First-principles data

We ran LAK on r2SCAN geometries on an O atom (bonded to 1 In and 2 Zn; 2.75 Å from the defect) at interstitial H (charge -1; as H on metal; nearest metals Zn at 1.6 Å, Zn at 2.0 Å, In at 2.7 Å, Ga at 2.8 Å and Zn at 3.1 Å) in InGaZnO4 (amorphous, quench rate = 270 K/ps) (remark: such values missed their lab check; a learned potential made the glass; usually not the lowest form at this charge; includes a lasting rearrangement of the glass) and found that its NQCC C_Q for ¹⁷O is 3.04 MHz.